Simulation summary

Pb4S3Se (R-3m) was studied in the study of doping limits (r2SCAN, against HSE06's band edges), where its n-type doping limit below the CBM equals -0.203 eV and its p-type doping limit above the VBM equals -0.49 eV.

Within GGA-PBEsol, NbSnTi2 (Fm-3m) is found to have an enthalpy of formation of -0.30 eV atom⁻¹.

Mo2S2Sb (P21/m) was studied in GGA-PBEsol, where its bulk modulus B0 equals 91 GPa.

Within GGA-PBEsol, HoMgNi (P-62m) (remark: 4f levels left out) is found to have a theoretical bandgap of 0.00 eV.

Within HSE, In2Se4Sn (Fddd) is found to have a theoretical Eg^dir of 1.93 eV and a theoretical Eg (with SOC) of 1.77 eV.

BaBeSiO4 (Cm) was studied in r²SCAN, where its mean atomic volume equals 13.7 Å3/atom.

Al3CoGd3Si2 (P-62m) was studied in r²SCAN, where its G-modulus equals 73 GPa and its tensile modulus equals 175 GPa.

Within r²SCAN, C2Ce2W (P42/mnm) is found to have a bulk modulus B0 of 123 GPa.

Within r²SCAN, Mo3RbSe3 (P63/m) is found to have a density of 5.87 g/cm^3, an energy above the lowest-energy combination of other phases of -83 meV/atom and an atomisation energy per atom of 4.46 eV atom⁻¹.

SnNb2O6 (C2/c) was studied in HSE06 with spin-orbit coupling where it matters, at 300 K, where its m*_DOS,e (HSE06) equals 5.00 m_0.

Fe2Si3 (P-3m1) was studied in a calculation of the electrons' pair interaction (RPA screening on LDA's bands, with Morel-Anderson retardation), where its effective Coulomb repulsion μ* at a phonon energy scale of 25 meV equals 0.13.

Within r²SCAN, Mn2Co5SiB2 (P4/mbm) is found to have an enthalpy of formation of -0.35 eV atom⁻¹.

Within r²SCAN, GaLi2Rh(110) surface (F-43m) is found to have an E_surf of 1.08 J/m^2.

Within RPBE, 1T-RhTe2(01-11) surface is found to have a hydrogen adsorption energy calculated with the RPBE functional of 0.31 eV.

Within r²SCAN, Co3Ge5Si(010) surface (C2/m) is found to have a work function Φ of 4.59 eV.

Within r2SCAN (on a learned potential's structures, which DFT didn't relax again where its forces were small, with any size correction from that potential's own relaxations), BaO4Tb2 (Pnma) is found to have a diffusion barrier of interstitial copper along the most favourable path of 1.003 eV.

Within r²SCAN, a neutral tellurium vacancy (V_Te) in AsCuGeTe (R3m) is found to have a vacancy-induced change in total magnetic moment of 0.00 μB.

B3Eu4LiN6 (Im-3m) was studied in r²SCAN, where its enthalpy of formation equals -1.28 eV atom⁻¹.

In the lab, FeO3Ti (ilmenite, R-3) shows a formation enthalpy of -297.9 kcal/mol (298 K). lithium niobate-type FeO3Ti was studied in HSE, where its enthalpy of formation equals -2.55 eV atom⁻¹.

Within GGA-PBEsol, ThCr2Si2-type Co2Si2Sm(116) surface (spin-unpolarized) is found to have a work function Φ of 3.95 eV.

NaLa2TaO6 (P21/c) was studied in r2SCAN+rVV10, where its net spin moment equals 0.00 μB/atom.

Within r²SCAN, Pb3Y5(10-12) surface (P63/mcm) is found to have a work function Φ of 3.62 eV.

Within HSE, γ-MgH2 (Pbcn) is found to have a theoretical Eg^dir of 4.88 eV.

CCr2PrSi2 (P4/mmm) was studied in r2SCAN+rVV10 (remark: 4f moments left out), where its net spin moment equals 0.00 μB/atom.